{"compound": "Ti2TaNbNi2Al10", "space_group": "I4/mmm, No. 139", "method": "PBEsol", "net moment [μB/atom]": 0.11}
{"compound": "iron copper selenide FeCuSe3", "space_group": "R-3, No. 148", "method": "HSE06", "net moment [μB/atom]": 0.00}
{"compound": "manganese zinc telluride MnZn3Te4", "space_group": "R3m, No. 160", "system": "spins up-up-down", "method": "HSE06", "net moment [μB/atom]": 0.21}
{"compound": "vanadium cobalt germanide VCo6Ge6", "space_group": "P6/mmm, No. 191", "method": "r²SCAN+rVV10", "net moment [μB/atom]": 0.64}